{"compound": "hexagonal Ni3Fe", "space_group": "P6_3/mmc, No. 194", "system": "aluminum replacing iron, site fraction 1/6", "method": "HSE12", "density of states N(E) averaged over approximately E_F ± 0.4 eV [states/eV per atom]": 0.227, "spin polarisation near the Fermi level [%]": -17.23, "total magnetization of the cell [μ_B]": 28.92, "maximum atom-resolved spin moment [μ_B]": 3.543}
{"compound": "tetragonal HfRuGa5", "space_group": "P4/mmm, No. 123", "system": "scandium replacing hafnium, site fraction 1/4", "method": "DFT (PBEsol)", "density of states N(E) averaged over approximately E_F ± 0.4 eV [states/eV per atom]": 0.349}
{"compound": "trigonal MgScSe2", "space_group": "P-3m1, No. 164", "system": "sulfur replacing selenium (next to 3 Mg and 3 Sc), site fraction 1/18", "method": "DFT (PBEsol)", "density of states N(E) averaged over approximately E_F ± 0.4 eV [states/eV per atom]": 0.343}
{"compound": "famatinite (Cu3SbS4)", "system": "niobium replacing antimony, site fraction 1/4", "method": "AM05", "remark": "doubtful: the average over energy may be far from the value at the Fermi level itself, and can even change the other way", "density of states N(E) averaged over approximately E_F ± 0.4 eV [states/eV per atom]": 0.294}